Calculated properties

LaRu2Si2N (I4/mmm), -1.5% uniaxial strain along [110] by HSE06 hybrid DFT => min. optical phonon freq. at Γ (imag. as negative) 58.39 1/cm
BaCd2S3 (Immm), on the lattice of BaSr2S3 by r2SCAN meta-GGA => min. optical phonon freq. at Γ (imag. as negative) -156.8 1/cm
Zn2Cu (P4/nmm), -3.6% biaxial strain in the (001) plane, other dimensions held by r2SCAN meta-GGA => min. optical phonon freq. at Γ (imag. as negative) 95.33 1/cm
Li5Ag3 (Cmmm) by r2SCAN meta-GGA => min. optical phonon freq. at Γ (imag. as negative) 34.22 1/cm
W5Mo4 (I4/mmm), at 2.5 GPa by MACE-MPA-0 (machine-learned potential) => min. optical phonon freq. at Γ (imag. as negative) 115.8 1/cm
Al3N2P (P3m1) by HSE06 hybrid DFT => min. optical phonon freq. at Γ (imag. as negative) 126.2 1/cm
YPd2Ga (P6_3/mmc), at 9 GPa by r2SCAN meta-GGA => min. optical phonon freq. at Γ (imag. as negative) 76.35 1/cm
Ba2Rh2Si3Ge3 (C2), -2.25% uniaxial strain along [001] by DFT (PBEsol) => min. optical phonon freq. at Γ (imag. as negative) 85.20 1/cm